Computed values

At the RPBE//r²SCAN+rVV10 level, the reaction Zr* + 4 F* + 4 Hhfac(g) → Zr vacancy + Zr(hfac)4(g) + 4 HF(g) at a top Zr atom (originally bonded to already come out onto the surface, 6.4 Å from its site, and has 6 F) on F-covered monoclinic ZrO<sub>2</sub>(-111), 18.0 F atoms/nm² (after surface restructuring, in a cell of 1.33 nm²) (remark: r2SCAN+rVV10 missed its lab check on which materials etch; the surface has many rebuilt forms, and lower ones may exist; the surface is metastable, as it has a lower form) shows an energy change of the overall reaction per etched atom of 2.30 eV.

According to RPBE//r²SCAN+rVV10, the reaction Al* + 3 F* + 3 Zn(C2H5)2(g) → Al vacancy + Al(C2H5)3(g) + 3 ZnF(C2H5)(g) at a top Al atom (originally bonded to 3 O and 3 F) on F-terminated α-Al<sub>2</sub>O<sub>3</sub>(0001) (15.3 F/nm²) (surface unit cell of 1.37 nm²) (remark: r2SCAN+rVV10 missed its lab check on which materials etch) has an energy change of the overall reaction per etched atom of 4.59 eV.

According to rev-vdW-DF2//r²SCAN+rVV10, the reaction Y* + 3 F* + HCl(g) → Y vacancy + YF2Cl(g) + HF(g) at a top Y atom (originally bonded to 3 O and 3 F) on fluorinated bixbyite Y<sub>2</sub>O<sub>3</sub>(111), F areal density 3.1 × 10¹⁴ cm⁻² (surface unit cell of 1.94 nm²) (remark: r2SCAN+rVV10 missed its lab check on which materials etch) has an energy change of the overall reaction per etched atom of 7.93 eV.

According to HSE06-D3(BJ)//r²SCAN+rVV10, the reaction Mg* + 2 Cl* + THF(g) → Mg vacancy + MgCl2(THF)(g) at a top Mg atom (originally bonded to 5 Cl) on MgCl2(10-14) (1.56 nm² cell) (remark: not checked against measurements) has an energy change of the overall reaction per etched atom of 2.16 eV.